Within PET-MAD-S 1.6 (machine-learned potential), Sn2Zn3Se3Te2 (R-3m, #166) is found to have an energy of formation of -0.36 eV/atom.
TiAg2Al (P4/mmm, #123) was studied in rMS-RPBEl, where its energy of formation equals -0.12 eV/atom.
Within BEEF-vdW, ordered HfGa0.5Al1.5 (R-3m, #166) is found to have an energy of formation of -0.43 eV/atom.
Sn2ZnO3 (P2_1/m, #11) was studied in rev-vdW-DF2, where its energy of formation equals -1.34 eV/atom.